Calculated properties

Compound, System, Functional, Remark, O 1s XPS binding energy shift (initial-state approximation) referenced to the mean of all O sites in the defect-free film [eV], Initial-state chemical shift of the O 1s XPS binding energy from the same atom's defect-free value [eV]
"InGaZnO4 (amorphous, low density, 5.53 g/cm³)", "O atom (bonded to 2 In and 1 Zn; to 2 In, 1 Ga and 1 Zn without the defect; 1.74 Å from the defect) at interstitial H (charge -1; as a hydroxyl; nearest metals In at 2.5 Å, Ga at 2.6 Å, In at 2.8 Å, In at 2.8 Å and Zn at 2.9 Å)", r²SCAN, "not checked against measurements; a learned potential made the glass; it may ionize in a larger cell; metals trap two of the electrons, and in HSE06 such forms are almost never as stable as charge +1; without the cell's charged background, about 0.2 eV higher per unit of positive charge; with the core hole its sign may differ", -0.28, -0.24